monoclinic HfO2 (P21/c), F on O's site next to Ti on Hf's site, charge 0, spin 1/2, on the O site with 3 Hf at a mean 2.08 Å, about C1 symmetry, nucleus: Hf with 7 O at 2.05 to 2.26 Å, 3.57 Å from the atom with the most spin by DFT-HSE06 (remark: hardly checked against measurements for such a metal; the isotropic part lacks core polarization) → isotropic component of the ¹⁷⁷Hf hyperfine tensor 3.62 MHz, dipolar ¹⁷⁷Hf hyperfine coupling constant T (A∥ = a_iso + 2T) 0.19 MHz
HfZrO4 (Pc), W_Hf–Ga_Hf, polar orthorhombic phase, Hf and Zr in alternate (001) planes, charge -1, spin 1, about C1 symmetry, nucleus: Hf with 7 O at 2.04 to 2.26 Å, 3.53 Å from the atom with the most spin by r²SCAN on HSE06 geometries (remark: hardly checked against measurements for such a metal; the isotropic part lacks core polarization) → isotropic component of the ¹⁷⁷Hf hyperfine tensor 4.14 MHz, dipolar ¹⁷⁷Hf hyperfine coupling constant T (A∥ = a_iso + 2T) 0.25 MHz
HfSiO4 (I41/amd), H_i–Al_Si, charge +1, spin 1/2, about C1 symmetry, nucleus: Hf with 8 O at 2.05 to 2.31 Å, 2.2 Å from the atom with the most spin by DFT-HSE06 (remark: the isotropic part lacks core polarization) → isotropic component of the ¹⁷⁷Hf hyperfine tensor -13.8 MHz, dipolar ¹⁷⁷Hf hyperfine coupling constant T (A∥ = a_iso + 2T) -0.77 MHz